Task: estimate the r²SCAN result for Y6RuIr5 [Immm].
Answer: nearest neighbours (Y–Ir) 2.94 Å and nearest neighbours (Y–Ru) 2.95 Å

Task: estimate the r²SCAN result for CaMg6ZnO8 [No. 123].
Answer: nearest neighbours (Mg–O) 2.01 Å, nearest neighbours (Ca–O) 2.16 Å and nearest neighbours (Zn–O) 2.16 Å